When one NO molecule in amorphous SiO2 is calculated with r2SCAN+rVV10 (remark: not checked against measurements; a learned potential made the glass; the search can miss sites where the gas takes an electron or reacts), the E_sol (most stable site, vs. free gas, < 0 if bound, median of 5 cells) is -0.35 eV and the ΔE_sol with ZPE (most stable site, relative to the free gas, < 0 if bound, median of 5 cells) is -0.32 eV.